- Al5 Ga3 N4 P4 (space group Pm), neutral Ga monovacancy (next to 3 N), 32 atoms per supercell: r2SCAN meta-GGA (remark: doubtful: the result may have an error that comes from the set-up or the analysis) average outward relaxation of the first-neighbor shell around the defect 0.351 Å
- Mg5 Sr1 (space group P6/mmm), neutral Mg-on-Sr antisite defect, 72 atoms per supercell: r2SCAN meta-GGA average outward relaxation of the first-neighbor shell around the defect -0.051 Å, largest displacement of a host atom 0.234 Å
- Hf2NbAl (space group P4/mmm), neutral Al-on-Hf antisite, 32-atom cell: r2SCAN meta-GGA average outward relaxation of the first-neighbor shell around the defect -0.080 Å, largest displacement of a host atom 0.206 Å
- Co1 La1 Na1 O6 W1 (space group P2₁/m), neutral Na monovacancy, 40 atoms per supercell: r2SCAN meta-GGA average outward relaxation of the first-neighbor shell around the defect 0.095 Å, largest displacement of a host atom 0.156 Å
- Au7 Ga1 Sb2 Sn2 (space group I4/mmm), neutral Ga-on-Sb antisite defect, 24 atoms per supercell: r2SCAN meta-GGA average outward relaxation of the first-neighbor shell around the defect -0.013 Å, largest displacement of a host atom 0.073 Å
- As4 Ca3 Pd2 (space group C2/m), neutral Ca-on-Pd antisite defect, 36 atoms per supercell: r2SCAN meta-GGA average outward relaxation of the first-neighbor shell around the defect -0.020 Å, largest displacement of a host atom 1.252 Å
- Mg1 O7 Zn6 (space group R3), neutral O monovacancy (site 2 of 3), 28 atoms per supercell: r2SCAN meta-GGA average outward relaxation of the first-neighbor shell around the defect -0.159 Å, largest displacement of a host atom 0.250 Å
- As1 Ga6 In2 Sb7 (space group Cm), neutral Ga monovacancy (site 4 of 6), 48 atoms per supercell: r2SCAN meta-GGA average outward relaxation of the first-neighbor shell around the defect -0.504 Å, largest displacement of a host atom 2.163 Å